| crystal | symmetry | theory | result |
|---|---|---|---|
| Mo₈NbW₂ | C2/m, No. 12 | DFT (r2SCAN) | mass density 11.68 g/cm³; E_hull (compound itself excluded from the hull) 3 meV atom⁻¹; cohesive energy (E_coh) 6.16 eV per atom; D(EF) 0.46 per eV per atom |
| S₄Ta₃ | P6₃/m, No. 176 | DFT (r2SCAN) | heat of formation -1.1 eV per atom |
| Ga₂S₂Te | Cc, No. 9 | r2SCAN+rVV10 | cell volume per atom 24 A^3/atom |
| Sc3Al5O12 | Ia-3d | r2SCANh | calculated Eg (direct) 5.53 eV; mass density 3.89 g/cm³; E_hull (compound itself excluded from the hull) 28 meV atom⁻¹ |